DFT results

| formula | symmetry | case | method | remark | ²⁹Si HFC A_xx (principal value of smallest magnitude) [MHz] | intermediate-magnitude principal value of the ²⁹Si hyperfine tensor [MHz] | largest-magnitude principal value of the ²⁹Si hyperfine tensor [MHz] |
|---|---|---|---|---|---|---|---|
| 4H-carborundum | - | O_C-Mg_Si pair, 4H polytype, charge +1, spin 1/2, on the hexagonal site of C and the quasi-cubic site of Si, about C1 symmetry, nucleus: Si with 4 C at 1.85 to 1.89 Å, 1.85 Å from the atom with the most spin, the lower in isotropic coupling's size of 2 such | HSE06 | the isotropic part lacks core polarization | 28.2 | 28.6 | 29.7 |
| diamond cubic Si | Fd-3m | Zn on Si's site next to interstitial Ni, charge -1, spin 1/2, about Cs symmetry, nucleus: Si with 1 Ni at 2.32 Å, 3 Si at 2.33 to 2.36 Å and 1 Zn at 2.52 Å, 2.32 Å from the atom with the most spin, mean of 2 alike | HSE06 | the isotropic part lacks core polarization | -13.5 | -17.0 | -62.1 |